DFT results

* hydroxylated MgO(111), with 13.1 bridging OH per nm², Mg atom (in C5H5MgO3; bonded to C, and to 3 O of the surface) of the adsorbed product of the step O-Mg(C5H5)* + O3 → O-Mg(C5H5O3)* (earlier: MgCp2 binds at O-H and loses Cp as CpH), coverage 1.09 per nm²: HSE06 ΔSCF on r²SCAN+rVV10 geometries (remark: its lab check passed, but had no case like this; the product may have lower forms) Mg 2p3/2 binding energy shift relative to the substrate peak 0.66 eV